DFT results

tetragonal Ti2V3Ru2Cd3 in P4/mmm, tetragonal by r²SCAN -> bulk modulus 122 GPa
zinc-blende AlP by HSE06 -> calculated minimum direct band gap 4.20 eV; vs measured: smallest direct gap = 3.63 eV (zincblende, at zone centre, extrapolated to 0 K)
Cd3AsI3 in Cmc21 by r²SCAN+rVV10 -> heat of formation -0.49 eV/atom
orthorhombic SnO(SO4) in Pnna, orthorhombic by HSE06 -> volume 16.4 Å³/atom
BaCd26OS26 in Fm-3m by r²SCANh -> volume 20.2 Å³/atom
tetragonal NbRhPd2 in I4/mmm, tetragonal by r²SCAN -> D_calc 11.29 g/cm^3, formation energy with respect to competing phases 66 meV per atom, atomization energy per atom 5.44 eV/atom, density of states at the Fermi level 0.46 per eV per atom
Cu6Ge5O14(CO4) in P1 by r²SCAN+U -> bulk modulus 71 GPa
wurtzite MgTe by QSGW with the vertex -> fundamental gap from vertex-corrected quasiparticle self-consistent GW 4.33 eV, lowest direct QP bandgap (QSGW incl. vertex correction) 4.33 eV; vs measured: band gap = 3.49 eV (β, wurtzite, direct)
tetragonal PtGe2O6 in P42/mnm, tetragonal, interstitial Cu atom by the study of a defect (r²SCAN, against HSE06's band edges) -> ΔH_f of the defect at E_F = E_VBM + E_g/2 in its most favorable growth limit 4.29 eV, interstitial incorporation energy of copper from its elemental phase, with the Fermi level at the centre of the band gap 3.41 eV
cubic Y2Pt2O7(110) surface in Fd-3m, cubic by r²SCAN -> ionisation energy 4.27 eV
rhombohedral Ga7Te10 in R32, rhombohedral by G0W0 from r²SCAN -> bandgap calculated with G0W0 1.82 eV
hexagonal NiPt2Bi3 in P63/mmc, hexagonal by r²SCAN -> volume 21.8 Å³/atom